Calculations on the recoil ejection of AlCl from the surface of chlorinated α-Al2O3(0001), with 5.1 terminal Cl and 5.1 bridging OH per nm² (kick along the outward normal to the group fragment of 1 Al and 1 Cl as a whole, which has 3 Al-O bonds to the surface and whose Al lies 2.09 Å below the highest atom, 1.37 nm² cell at 0 K, one trajectory after a recoil of 20.64 eV) with r2SCAN molecular dynamics yield a greatest force pulling the fragment of 1 Al and 1 Cl back of 7.81 eV/Å, a rise of the fragment of 1 Al and 1 Cl at the greatest force of 1.12 Å, an angle of its flight from the normal (as the fragment of 1 Al and 1 Cl comes clear) of 3 degrees, a kinetic energy of its lateral motion (as the fragment of 1 Al and 1 Cl comes clear) of 0.02 eV, a kinetic energy of its rotation and vibration (as the fragment of 1 Al and 1 Cl comes clear) of 0.04 eV and a kinetic energy of the slab (as the fragment of 1 Al and 1 Cl comes clear) of 1.40 eV.